First-principles data

Crystal & Symmetry & Method & Remark & Result \\
\hline
ordered Mg₀.₄Zn₀.₆O & #119 & rigid-ion Morse (force field) & - & GH 34.59 GPa; Young's modulus (Voigt–Reuss–Hill average) 95.79 GPa; elastic stiffness c11 207.4 GPa; elastic stiffness c12 78.58 GPa; elastic stiffness c13 129.6 GPa; elastic stiffness c33 156.3 GPa \\
Cd₆S₅Se & #157 & mBEEF & doubtful: it includes the strain energy of another functional's geometry & formation energy from the elements -0.74 eV atom⁻¹ \\